| Compound | Case | Method | Remark | Vertical level above valence band of monolayer WS2 (charge 0 to +1) [eV] | Relaxation energy after the vertical transition (charge 0 to +1) [eV] | Mass-weighted displacement ΔQ between the charge states (+1/0) [amu^½ Å] |
|---|---|---|---|---|---|---|
| O vacancy in the near-interface region of amorphous HfO2 on a single WS2 layer | layer: amorphous HfO2, distance from interface 2: 3.0 Å, bonded atoms: 4 Hf | HSE06+D3(BJ) | one site in one model; one charge is only metastable; this method missed its lab check | 1.38 | 0.99 | 3.7 |